Compound  Space group  Functional  Cell volume per atom [Å³ per atom]
LaCoIrAsP  C222  MS-PBEl  18